Calculated properties

Formula  Space group  System  Theory  Mean density of states in a window of roughly ±0.2 eV centred on E_F [states/eV per atom]
BiZnHf  #139  -  OFR2  0.460
Si7C  #6  ε_biax = +2% in the (100) plane  rSCAN  0.049